Computed values

Formula & Space group & Case & Method & Remark & Result \\
\hline
initially bare Si0.5Ge0.5(100), with buckled dimers (p(2×2)), after adsorbing 4.9 H per nm² & - & 1.23 nm² cell & r²SCAN+rVV10 & one random arrangement of the alloy; this method missed its lab check on level shifts & energy of the highest occupied electronic state in the slab's upper half, with the vacuum level at zero -5.08 eV; vacuum-referenced CBM projected on the upper half of the slab -4.18 eV \\
a-GaZnO (Ga:Zn = 1:1) & - & O atom (neighbours Ga at 1.82 Å (which has 4 O), Zn at 1.89 Å (3 O), Ga at 1.89 Å (4 O); 2.89 Å from the defect) at an O vacancy (charge +2; the missing O was bonded to 2 Ga and 2 Zn; nearest metals Ga at 1.9 Å, Zn at 2.2 Å, Zn at 2.3 Å, Ga at 3.3 Å and Zn at 3.6 Å) & HSE06 on r²SCAN geometries & such values missed their lab check; a learned potential made the glass; includes a lasting rearrangement of the glass & ¹⁷O quadrupolar coupling constant C_Q 6.20 MHz; η (EFG) 0.75 \\
gas-phase abstraction Pt(MeCp)(CH3)3 + CF3 → Pt(MeCp)(CH2)(CH3)2 + CHF3 & - & - & ωB97X-D3(BJ) & - & Hirshfeld partial charge on the Pt atom of the first product 0.49 e; r(C–H) for the bond formed in the second product 1.10 Å; Mayer bond order of the new C-H bond in the second product 0.99; Hirshfeld partial charge q(C) in the second product 0.21 e \\
interlayer sliding transition AbC AbC → AbC BcA in parallel bilayer CdBr$_2$ & - & sites lettered from the bottom, anions in capitals & rev-vdW-DF2 & not checked against measurements; sensitive to the choice of valence shells & interlayer binding energy in AbC AbC stacking 12.36 meV/Å²; E$_b$ for sliding from AbC AbC stacking 14.51 meV per unit cell; energy barrier per unit area for interlayer sliding away from AbC AbC stacking 1.058 meV/Å²; sliding activation energy out of AbC BcA stacking 12.22 meV per unit cell; peak interlayer shear stress out of AbC AbC stacking 225 MPa \\
niobium nitride (NbN) & #225 & under a constant hydrostatic pressure of 4 GPa, in tension along [111], other stresses relaxed, stress and strain counted from the hydrostatic state & DFT-r2SCAN & in r2SCAN the structure is unstable, or nearly so, even before it's strained & [1$\bar{1}$0] lateral strain at a longitudinal tensile strain of 30% -8.0 %; [1$\bar{1}$0] lateral strain at a longitudinal tensile strain of 32.5% -8.3 %; [1$\bar{1}$0] lateral strain at a longitudinal tensile strain of 35% -8.5 %; [1$\bar{1}$0] lateral strain at a longitudinal tensile strain of 37.5% -8.6 %; [1$\bar{1}$0] lateral strain at a longitudinal tensile strain of 40% -8.8 %; [1$\bar{1}$0] lateral strain at a longitudinal tensile strain of 42.5% -8.9 % \\
P_C defect near the polar-face SiO$_2$/4H-SiC interface & - & 3.8 Å into the 4H-SiC from interface 1, the Si face, (0001), of 4H-SiC against SiO2 & HISS & one site in one model; one charge is only metastable; the same calculation in HSE06 missed its lab check & 0/-1 trap level above the valence band edge of 4H-SiC 3.86 eV \\
carbon (C) & #227 & substitutional molybdenum dopant ($\mathrm{Mo_{C}}$), charge +1, spin 1/2, about C2v symmetry, nucleus: C with 3 C at 1.50 to 1.52 Å and 1 Mo at 1.85 Å, 1.85 Å from the atom with the most spin, mean of 2 alike & DD-PBE0 on HSE06 geometries & - & isotropic ¹³C hyperfine coupling constant -13.2 MHz; ¹³C anisotropic hyperfine parameter b (A∥ = a + 2b) -0.85 MHz; Voronoi atomic spin population ρ 0.016 electrons \\
Al(N(CH3)2)3 adsorbed on Al-terminated θ-CuAl2(001) precovered with 8.2 Cl per nm² & - & 1.83 nm² cell & rev-vdW-DF2 & a rough estimate, and no saddle; the path's top lies elsewhere & penetration barrier through the adlayer, relative to the gas-phase molecule 1.07 eV \\